{"compound": "tetragonal TiWRu₂", "space_group": "P4/mmm", "method": "MACE-MPA-0 (machine-learned potential)", "frequency of the lowest Γ-point optical mode (negative values denote imaginary frequencies) [cm^-1]": 98.87}
{"compound": "trigonal Ge₅Si₃", "space_group": "P3m1", "system": "+1.5% (0001) biaxial strain", "method": "DFT-PBE", "frequency of the lowest Γ-point optical mode (negative values denote imaginary frequencies) [cm^-1]": 56.12}